Zr2TiNb [Fm-3m] by r²SCAN -> λ<sub>dip</sub> (reflectance) 480 nm, dip reflectivity R<sub>dip</sub> 42 %